- fcc Pt(100) grown on orthorhombic ZrSi(010): r²SCAN+rVV10 work of separation 5.27 J m-2, shortest distance across the interface 2.33 angstrom, Φ(Pt) − Φ(ZrSi) 1.28 eV
- fcc Cu(111) grown on tetragonal YSi₂(001), coincidence cell 2: r²SCAN+rVV10 work of separation 2.60 J m-2, shortest distance across the interface 2.20 angstrom, Φ(Cu) − Φ(YSi₂) 0.483 eV